DFT results

r²SCAN gives carbon at the symmetric [1-10] tilt boundary Σ3 (112) of fcc copper (areal solute density 1.6 atoms/nm²) (remark: this method missed its lab check) a strongest-binding-site segregation energy, relative to the most stable site in bulk Cu (negative if bound) of -0.57 eV.